[PBE0] Sb2S3 in Pnma: calculated E_gap = 2.5 eV [observed: band gap 1.62 eV]
[PET-MAD-S 1.6 (machine-learned potential)] IrPtGeSi in Pmc21, Ir_{Si}⁰ center, 32-atom cell, from the pure elements: energy of formation = 2.8 eV